DFT results

MgGe(BO3)2 in #163 | G0W0@r2SCAN, before the exciton | computed G0W0 band gap without excitonic effects: 7.16 eV
insoluble anhydrite (calcium sulfate) | G0W0@r2SCAN, before the exciton | computed G0W0 band gap without excitonic effects: 9.71 eV
MgP2H4 in #115 | G0W0@r2SCAN, before the exciton | computed G0W0 band gap without excitonic effects: 5.46 eV
LuYAl2O6 in #31 | G0W0@r2SCAN, before the exciton | computed G0W0 band gap without excitonic effects: 8.70 eV